Simulation summary

crystal, case, theory, remark, (0/−1) CTL below the CBM [eV], (−1/−2) CTL below the CBM [eV], acceptor ionization energy (0/−1) [eV], (−1/−2) CTL above the VBM [eV]
a-InGaZnO4 with interstitial O, "site of a peroxide dumbbell at defect charge 0, one O lying 1.91 Å from Ga and 2.63 Å from In, its partner 2.17 and 2.24 Å from two In atoms", HSE06 (relaxed in HSE06), "a learned potential made the glass; not checked against measurements, and a related check on crystals missed; one site in one model; includes a lasting rearrangement of the glass; a lower form of another sort isn't counted", 0.46, 1.64, 1.98, 0.80